Calculated properties

MoZn<sub>2</sub>O<sub>5</sub> (C2) (external pressure of 6 GPa) was studied in PET-OMAD-S (machine-learned potential) (remark: without LO-TO splitting), where its highest Γ-point phonon frequency equals 836 cm-1.

Within DFT-PBEsol, Pb5C2Ge2Sn (R3m) (remark: without LO-TO splitting) is found to have a highest Γ-point phonon frequency of 507 cm-1.